First-principles data

Crystal & Case & Functional & Remark & Result \\
\hline
baddeleyite-type HfO₂ & Ba substitutional on Hf neighboring a Ti substitutional on Hf (Ba_Hf–Ti_Hf), charge -3, spin 1/2, about C1 symmetry, nucleus: O with 3 Hf at 2.13 to 2.23 Å and 1 Ti at 2.24 Å, 2.24 Å from the atom with the most spin & PBEsol on HSE06 geometries & - & isotropic ¹⁷O hyperfine coupling a -0.89 MHz; axial ¹⁷O hyperfine coupling b (A∥ = a + 2b) -1.72 MHz; quadrupole coupling eQVzz/h of ¹⁷O -0.41 MHz; net spin on the atom (in its Voronoi cell) 0.019 electrons \\
SiO₂(101) (α-cristobalite, 4.9 single silanols/nm²) & band of the O-H stretch of OH bonded to Si (one mode per cell) at the reacting site before the step O-SiH2I* + H2O → O-SiH2(OH)* + HI (earlier: SiH2I2 binds at O-H and loses I as HI), 1.6 nm² cell & r²SCAN+rVV10 & not checked against measurements & infrared intensity (per cell, field normal to the surface) 38 km/mol \\